AlFe$_3$GaRe$_3$ (space group Fmmm, orthorhombic) by r2SCAN meta-GGA → ρ$_{calc}$ 12.66 g/cm3, ⟨d$_{NN}$⟩ 2.587 Å, a 6.265 Å, unit-cell edge length b 8.257 Å, cell length c 16.70 Å, average distance from Ga to its 14 nearest neighbors 2.773 Å
Ag$_7$Au$_3$Zn (space group P3, trigonal), neutral zinc-on-silver antisite defect (next to 9 Ag and 3 Au), 33-atom cell, from the pure elements by r2SCAN+SOC (remark: doubtful: it includes the strain energy of another functional's geometry) → defect formation enthalpy ΔH$_f$ -0.19 eV
C$_3$N$_5$Nb$_5$V$_3$ (space group P3m1, trigonal) by HSE06 hybrid DFT → K$_0$ 328 GPa
AgCoHf$_4$ (space group P4/mmm, tetragonal) by DFT-LDA → net magnetization 0.00 μ_B/atom
paraguanajuatite (bismuth triselenide), yttrium on the bismuth site, 1 in 14 by r2SCAN meta-GGA (remark: doubtful: it includes the strain energy of another functional's geometry) → ΔE$_{sub}$ -4.30 eV
AuSrZn$_3$ (space group I4mm, tetragonal), (1 0 0) slab, 6.4 Å film by r2SCAN meta-GGA → surface formation energy 0.86 J/m2
Ge$_2$Mg$_2$Rh$_3$ (space group R$\bar{3}$m, rhombohedral), neutral magnesium-on-germanium antisite defect, 28-atom cell, from the pure elements by MACE-MPA-0 (machine-learned potential) → defect formation enthalpy ΔH$_f$ 0.54 eV
AgCa$_2$Si$_3$ (space group Fmmm, orthorhombic), arsenic on the silicon site (site 2 of 2), 1 in 12 by DFT-LDA (remark: doubtful: it includes the strain energy of another functional's geometry) → ΔE$_{sub}$ -0.24 eV
ordered Cs$_{1.5}$K$_{0.5}$H$_2$SSe (space group P1, triclinic) by GGA-PBEsol → E$_f$ -0.75 eV/atom
CaTe$_3$Y$_2$ (space group P$\bar{3}$m1, trigonal), (11$\bar{2}$0) slab, 4.4 Å film by vdW-DF2 → workfunction 3.38 eV
CuSnZr (space group P6$_3$mc, hexagonal), neutral zirconium vacancy, 36-atom cell, from the pure elements by r2SCAN+SOC → defect formation enthalpy ΔH$_f$ 1.43 eV
GeOSr$_3$ (space group Pnma, orthorhombic), (1 0 0) slab, 3.5 Å film by HSE06 hybrid DFT → surface formation energy 0.67 J/m2
MgNiSi (space group P4/nmm, tetragonal), (1 0 0) slab, 9.6 Å film by HSE06 hybrid DFT (remark: doubtful: it includes the strain energy of another functional's geometry) → surface formation energy 1.31 J/m2
BeO (beryllia) (space group Pm$\bar{3}$n, cubic), neutral oxygen vacancy, 48-atom cell, O-rich by GGA-PBEsol → defect formation enthalpy ΔH$_f$ 6.99 eV
YS$_2$ (yttrium disulfide) (space group C2/m, monoclinic) by PET-OMat-S (machine-learned potential) → E$_f$ -1.75 eV/atom
BeFr$_2$Se$_2$ (space group Ibam, orthorhombic), aluminum on the beryllium site, 1 in 6 by GGA-PBEsol → ΔE$_{sub}$ 0.93 eV
AlNOZn (space group Pmc2$_1$, orthorhombic), arsenic on the oxygen site, 1 in 8 by r2SCAN+rVV10 → net magnetic moment of the simulation cell (spin only) 1 μB, largest on-site spin moment 0.304 μB
MnFe (space group P-3m1) by HSE06 hybrid DFT → cell volume per atom 10.0 Å3/atom
NiPd$_2$Sn$_4$ (space group R$\bar{3}$m, rhombohedral) by MACE-MPA-0 (machine-learned potential) → E$_f$ -0.35 eV/atom
RaCaScSbO6 (space group F-43m) by revTPSS → m$_e$* 0.37 m_0
IrNiSn$_4$ (space group P4/mmm, tetragonal), (1 0 1) slab, 14.5 Å film by r2SCAN meta-GGA → N(E) within ~0.2 eV of E$_F$ 0.312 states/eV per atom
CrNi$_7$ (space group P$\bar{6}$m2, hexagonal), cobalt on the nickel site (site 3 of 3), 1 in 21 by HISS (remark: doubtful: the cells may be in different spin or electronic states, so their differences needn't come from the stated change) → net magnetic moment of the simulation cell (spin only) 29.88 μB
fcc metallic rhodium by vdW-DF3-opt2 → N(E) within ~0.4 eV of E$_F$ 1.421 states/eV per atom
CoCuNi$_2$Pt$_4$ (space group P4mm, tetragonal), palladium on the nickel site (site 2 of 2), 5.56% Pd by GGA-PBEsol → N(E) within ~0.4 eV of E$_F$ 1.214 states/eV per atom, near-E$_F$ spin polarization -34.67 %, net magnetic moment of the simulation cell (spin only) 41.27 μB, largest on-site spin moment 1.965 μB